AlAs (aluminum arsenide), carriers: holes | a thermal average over PBEsol's bands (fitted to HSE06's, with spin-orbit coupling) | valence-band conductivity effective mass based on HSE06 bands 0.576 mₑ
Rb2PtSe2 in Immm, carriers: holes | a thermal average over PBEsol's bands (fitted to HSE06's, with spin-orbit coupling) | valence-band conductivity effective mass based on HSE06 bands 1.443 mₑ
B3 beryllium telluride, carriers: holes | a thermal average over PBEsol's bands (fitted to HSE06's, with spin-orbit coupling) | valence-band conductivity effective mass based on HSE06 bands 0.398 mₑ